MACE-MPA-0 (machine-learned potential) gives a neutral Ta-on-Sr antisite (site 1 of 2) in Sr3TaTi2O9 (P-3m1) (45-atom cell, from the pure elements) a defect formation energy of 6.36 eV.

SevenNet-l3i5 (machine-learned potential) predicts that the neutral Pd vacancy (V<sub>Pd</sub>) (site 1 of 3) in Au1 Ca2 Pd3 Si4 (P-4m2) (40-atom supercell, elemental reference states) has a defect formation energy of 1.88 eV.

GAM predicts that a neutral N interstitial defect (N<sub>i</sub>) in Al5 Sc6 Zn1 (Cmmm) (36-atom supercell, elemental reference states) (remark: doubtful: it includes the strain energy of another functional's geometry) has a defect formation energy of -0.94 eV.

OFR2 predicts that the neutral Se vacancy (V<sub>Se</sub>) (site 3 of 3) in ordered Mg<sub>0.5</sub>Zn<sub>0.5</sub>S<sub>0.625</sub>Se<sub>0.375</sub> (P3m1) (48-atom supercell, elemental reference states) (remark: doubtful: it includes the strain energy of another functional's geometry) has a defect formation energy of 3.83 eV.